Computed values

Calculations on monoclinic FeZrO4 (P21/c) with r2SCAN+U yield a maximum local magnetic moment of 3.25 μ_B, a magnetization of 0.00 T and a ferromagnetic stabilization energy relative to the lowest competing magnetic order of -49 meV per magnetic atom.